Ru3 Ta2 Y1 [P4/mmm, #123] | r2SCAN | density 12.11 g/cm^3 | average nearest-neighbor distance 2.731 angstrom | lattice parameter a 3.153 angstrom | cell length c 10.40 angstrom | ⟨dNN⟩ (Y site, 12-fold coordination) 3.116 angstrom
Au3 V1 [P4/mmm, #123] | HSE06 (remark: not the ground state; doubtful) | Debye characteristic temperature from elastic data 213.4 K
Cl2 F4 Rb2 Zr1 [C2/m, #12] | PBEsol | electron effective mass m* 4.70 m0
SnSi3 [Pmmn], -1.5% uniaxial strain along [010] | WC | atomic volume 23 Å3/atom
Hf3 N1 Ta1 [Pm-3m, #221] | r2SCAN | atomic volume 17 Å3/atom
C4 Mo3 Nb1 Ti4 [R3m, #160] | r2SCAN | atomic volume 13 Å3/atom
Ac2 Cs2 S3 Se1 [Pm, #6], +0.8% [100] uniaxial strain | r2SCAN (remark: without LO-TO splitting) | highest Γ-point phonon frequency 230 cm^-1
Al2 In3 N1 Sb4 [R3m, #160] | r2SCAN | formation enthalpy -0.1 eV per atom
Mg1 Se2 [R-3m, #166], under biaxial strain of +1.2% in the (0001) plane | PET-OMat-S (machine-learned potential) | softest optical mode frequency at q = 0 (negative if unstable) 83.62 cm^-1
Br2 Cl1 Si1 [C2/m, #12] | LDA (remark: without LO-TO splitting) | highest Γ-point phonon frequency 591 cm^-1
Bi1 Cd2 Li2 P1 [R3m, #160] | TPSS | calculated band gap Eg 0.0 eV
B2AsSb [P-4m2], -2.25% uniaxial strain along [001], other dimensions held | HSE06 | calculated band gap Eg 1.2 eV
In1 Mg1 Pt1 Zn1 [F-43m, #216] | HSE06 | calculated band gap Eg 0.0 eV
Cd2SrS3 [Immm] | PBEsol | mh* (harmonic average over directions) 0.444 m0 | Voigt–Reuss–Hill shear modulus 30.11 GPa | Hill-averaged Young's modulus 78.78 GPa | ν_VRH 0.308 | longitudinal wave speed cL in a polycrystal 4.585 km/s
Hf1 Mg1 N2 [I41/amd, #141] | PBEsol | relative energy vs. the R-3m polymorph -8.74 meV/atom
Be1 Br1 Cl3 Cu2 [Cm, #8], under biaxial strain of -0.8% in the (010) plane | RS-DDH | calculated band gap Eg 4.9 eV